Formula; Symmetry; System; Functional; Remark; Result; lab value
Al₂Se₃ (aluminium selenide); P3m1, trigonal; -; HSE06+D3(BJ); -; calculated VBM–CBM gap 2.18 eV; Al2Se3 (α): band gap = 3.1 eV
ScLa₂Te₂S₂; I4/mmm, tetragonal; -; MACE-MPA-0 (machine-learned potential); -; compression modulus 62 GPa; -
In₃Sc₄N₇; Immm, orthorhombic; neutral Sc vacancy (site 2 of 2), 28 atoms per supercell, pure elements as reference; HSE06; doubtful: it includes the strain energy of another functional's geometry; defect formation energy 10.37 eV; -
HfCu₂Tl₂S₄; C2/m, monoclinic; (010) surface plane, 5.6 Å slab; PET-MAD-S 1.6 (machine-learned potential); -; surface energy σ 0.53 J/m²; -
Mo3S3I; R-3; Te substituting for I, 1 in 4; LDA; doubtful: it includes the strain energy of another functional's geometry; ΔE_sub 0.77 eV; -
HgCaBr₂; R-3m, rhombohedral; (11-20) surface plane, 4.1 Å slab; r2SCAN+SOC; -; VBM depth below vacuum 6.01 eV; -
Ti3CoAl8; P2/m; neutral Co-on-Ti antisite (next to 10 Al and 2 Co), 24-atom cell, from the pure elements; MS-B86bl; doubtful: it includes the strain energy of another functional's geometry; defect formation energy 1.01 eV; -
InZn₂La; Pmma, orthorhombic; (001) surface plane, 23.0 Å slab; optB86b-vdW; doubtful: it includes the strain energy of another functional's geometry; surface energy σ 0.79 J/m²; -
InSnBi; F-43m; -; PET-OMat-S (machine-learned potential); -; E_form 0.09 eV per atom; -
NiCaCN; P4/nmm, tetragonal; B substituting for N, site fraction 1/8; HSE06; -; ΔE_sub 3.07 eV; -
Sn₃AuSb; P1, triclinic; neutral Sn self-interstitial, periodic cell with 30 atoms; GGA-PBEsol; -; maximum atomic displacement in the host lattice 1.077 Å; -
CuPd5In2SnSb; Pm; -; MACE-MPA-0 (machine-learned potential); -; cell volume per atom 19.3 Å³ per atom; -